First-principles data

Crystal	Space group	Functional	Largest atom-resolved magnetic moment [μB]	μ_0M_s [T]	Energy by which FM order is favored over the best competing order [meV per magnetic atom]
barium cobalt niobium oxide Ba2CoNbO6	C2/c	r2SCAN+U	2.98	0.00	-28